{"compound": "orthorhombic InZn2LaMg", "space_group": "F222, no. 22", "method": "PBEsol", "formation energy [eV per atom]": -0.35}
{"compound": "monoclinic Tl2CaI4", "space_group": "C2/m, no. 12", "system": "(100) face, 19.6 Å thick layer", "method": "r2SCAN", "remark": "doubtful: the cells may differ in a second way, such as a distortion that only some of them made, so their differences needn't come from the stated change", "electron affinity [eV]": 2.90}
{"compound": "cubic GaMn2V", "space_group": "Fm-3m, no. 225", "system": "(110) face, 6.1 Å thick layer", "method": "r2SCAN", "remark": "doubtful", "surface energy γ [J m⁻²]": 1.71}
{"compound": "cubic CuNiScMg", "space_group": "F-43m, no. 216", "method": "PET-OMat-S (machine-learned potential)", "volume per atom [Å³/atom]": 15.6}